| compound | space group | case | theory | remark | result |
|---|---|---|---|---|---|
| NiPt5 | Cmmm | (151) surface plane | DFT (r2SCAN) | - | E_surf 1.84 J m⁻² |
| ordered Cd0.5Zn0.5Se | P-4m2 | - | r2SCAN+rVV10 | - | hydrogenic donor binding energy 16.5 meV; effective Bohr radius of a hydrogenic donor 44.8 angstrom; ε_static (point-charge screening) 9.7 |
| Ba2AlGe2 | Immm | (211) surface plane | DFT (r2SCAN) | - | E_surf 0.49 J m⁻² |
| LiBC4N4 | P-43m | - | hybrid DFT (HSE06) | - | calculated Eg (direct) 8.12 eV |
| Fe3Ni2 | P4/mmm | (105) surface plane | DFT (r2SCAN) | - | vacuum work function 4.88 eV |
| Y16PdAl15O48 | P-1 | (1-11) surface | DFT (PBEsol) | may be polar | E_surf 1.53 J m⁻² |
| HfPt4 | P4/mmm | - | DFT (r2SCAN) | - | total magnetic moment per atom 0.00 μ_B/atom |
| NbGe | Immm | (110) surface plane | DFT (r2SCAN) | - | vacuum work function 4.70 eV |
| NaInSe2 | R-3m | no spin | r2SCAN+rVV10 | - | density 5.19 g cm⁻³; cohesive energy of the solid 3.31 eV per atom |
| FeB-type thorium monosilicide | - | (001) surface plane | DFT (r2SCAN) | - | vacuum work function 3.11 eV |
| Sr9Sn3O2 | P-3m1 | - | r2SCAN+rVV10 | - | shear elastic modulus 34 GPa; E-modulus 79 GPa |
| TlCrTe2 | P-3m1 | - | DFT (r2SCAN) | - | atomic volume 29.1 Å^3/atom |
| Zr4NbGa3 | I4/mcm | (411) surface plane | DFT (r2SCAN) | - | r²SCAN adsorption energy of H -1.30 eV; E_ads of CH3 (r2SCAN) -0.66 eV; r2SCAN adsorption energy of H relative to that of CH3 -0.63 eV |
| HfBeSi | P63/mmc | neutral Hf vacancy, Hf-rich | DFT (r2SCAN) | - | energy of formation 4.53 eV |
| ordered Mg0.75Zn0.25Se | P-43m | carriers: holes | PBEsol, with the gap widened to HSE06's | - | electronic dielectric constant with a scissor shift to the HSE06 band gap 4.6; total (electronic + ionic) dielectric constant with the gap shifted to that of HSE06 7.4 |
| Sc2Zn2Al | Cmmm | (001) surface | DFT (r2SCAN) | - | vacuum work function 2.80 eV |
| NaTaN2 | I-42d | - | DFT (r2SCAN) | - | total magnetic moment per atom 0.00 μ_B/atom |
| silver(I,III) oxide (AgO) | P2_1/c | (111) surface plane | DFT (r2SCAN) | - | vacuum work function 5.89 eV |
| Tc2Co3Al | Cmmm | nonmagnetic calculation | DFT (r2SCAN) | - | atomic volume 12.0 Å^3/atom |
| LiSrBS3 | Pnma | - | DFT (r2SCAN) | - | calculated E_gap 2.78 eV |
| Cr3Si-type Mo3Sn | - | - | DFT (PBEsol) | - | atomic volume 16.2 Å^3/atom |
| Fe6AlGe | P4/mmm | (210) surface plane | DFT (r2SCAN) | - | E_surf 2.26 J m⁻² |
| La2NiAl6Si4 | R-3m | - | DFT (r2SCAN) | - | bulk modulus B 86 GPa |
| Nd3GaC3 | Pmma | (101) surface plane | r2SCAN+D4 | - | E_surf 1.17 J m⁻² |
| Mn3Ni5 | Cmmm | - | DFT (r2SCAN) | - | density 8.28 g cm⁻³; decomposition energy (negative if stable) 29 meV per atom; cohesive energy of the solid 4.34 eV per atom; N(EF) 0.62 per eV per atom |
| defect chalcopyrite CdAl2Te4 | - | (101) surface plane | DFT (r2SCAN) | may be polar | E_surf 0.38 J m⁻² |
| Mn6Si2B | P-62m | - | DFT (r2SCAN) | - | atomic volume 11.9 Å^3/atom |
| Mg8CrIr7F48 | R-3 | - | DFT (r2SCAN) | the magnetic order is undecided | total magnetic moment per atom 0.08 μ_B/atom |
| TiPt6Ga | P4/mmm | F interstitial defect (F(i)) | DFT (r2SCAN) | - | single-atom fluorine binding energy in the host -0.56 eV; change in cell volume induced by one extra fluorine atom 16.2 Å³; change in the cell's net magnetic moment due to a single fluorine interstitial 0.00 Bohr magnetons |
| Cu7AuIn8Te16 | I-4 | - | HSEsol | - | ΔHf -0.39 eV per atom |
| L12 HfAl3 | Pm-3m | - | DFT (r2SCAN) | - | atomic volume 16.7 Å^3/atom |
| La4Si3 | I-43d | - | DFT (PBEsol) | - | bulk modulus B 54 GPa |